{"compound": "SrFeP2O7", "space_group": "No. 14", "method": "r²SCAN+U", "shear modulus G [GPa]": 39, "E [GPa]": 98}
{"compound": "ScNb2O6", "space_group": "No. 14", "system": "temperature: 300, grain: 50", "method": "r²SCAN", "c-axis κ_lat at 300 K from first-principles Boltzmann transport (r²SCAN) [W/m-K]": 3.59, "bulk-normalised phonon thermal conductivity κph/κph,bulk at grain size d = 50 nm and T = 300 K (r2SCAN) [%]": 74.1}
{"compound": "Hg3SeS2", "space_group": "No. 44", "method": "r²SCAN+rVV10", "hyperbolic bandwidth [eV]": 0.00, "C*ab": 4, "L* colour parameter": 61, "a* (redness/greenness)": -1, "b* value": -4, "flat-surface absorptance averaged over the solar spectrum [%]": 72}
{"compound": "MgRuF6", "space_group": "No. 148", "method": "r²SCAN", "volumetric mass density [g/cc]": 3.97, "signed distance to the hull of all other phases (positive above) [meV/atom]": -39, "E_coh [eV atom⁻¹]": 4.34}